Calculated properties

Formula, Space group, System, Method, Substitution energy [eV]
NbVO5, Pnma, "phosphorus-on-oxygen substitution (P_O) (site 4 of 4), sublattice concentration 1/20", DFT-HSE06, 5.51